Simulation summary

At the DFT-PBEsol level, a neutral missing Se atom (Va_Se) (3-fold site) in YVOSe2 in C2/m (30-atom simulation cell, with respect to the elemental phases) shows an E_form of 3.25 eV.
According to DFT-PBEsol, a substitutional Zn impurity at the Cr site (Zn_Cr) in MgCr2Te4 in I4_1/amd (substituted fraction x = 1/8) has an energy of substitution of 0.24 eV.
At the MS-B86bl level, neutral antisite C on the N sublattice (C_N) in a sheet of NiCuC4N4 (20-atom supercell) shows an ionization potential of 5.97 eV.
At the PET-MAD-S 1.6+D3(BJ) (machine-learned potential) level, a neutral Sb vacancy (site 6 of 6) in Ga5Al3As2Sb6 in Pm (32-atom cell, from the pure elements) shows an E_form of 3.45 eV.
At the r2SCAN+D3(BJ)-ATM level, CaAu2Al in R-3m shows a V/N of 21.2 A^3/atom.
According to DFT-r2SCAN, Pd5Zn4Al in P4/mmm has a density of electronic states g(E) within roughly 0.2 eV on either side of the Fermi level of 0.313 states/eV per atom.
At the SCAN level, GeSi4O10 in F222 shows a calculated largest energy gap near the Fermi level of 5.876 eV and a calculated HOMO-LUMO energy gap ΔEHL of 5.876 eV.
At the DFT-PBEsol level, Fe4IrCoSi2 in P-4m2 shows a density of electronic states g(E) within roughly 0.4 eV on either side of the Fermi level of 0.605 states/eV per atom, a degree of spin polarisation around EF of -14.72 % and a highest spin moment of any atom of 2.693 μB.
According to PET-MAD-S 1.6 (machine-learned potential), a neutral Pt vacancy (next to 3 Mo and 9 Pt) in MoPt5 in P-62m (36-atom cell, Pt-rich) has an E_form of 1.63 eV.
According to r2SCAN+SOC, a substitutional Co impurity at the Cu site (Co_Cu) in La3Cu in Pnma (doped with 25% cobalt) has a density of electronic states g(E) within roughly 0.4 eV on either side of the Fermi level of 1.145 states/eV per atom.
At the DFT-PBEsol level, WZn6 in Fm-3m (remark: doubtful) shows a density of electronic states g(E) within roughly 0.4 eV on either side of the Fermi level of 0.553 states/eV per atom.
At the r2SCAN+rVV10 level, the (11-20) surface of Ti3MoC4 in R-3m (7.6-Å-thick slab) shows a work function of 4.08 eV.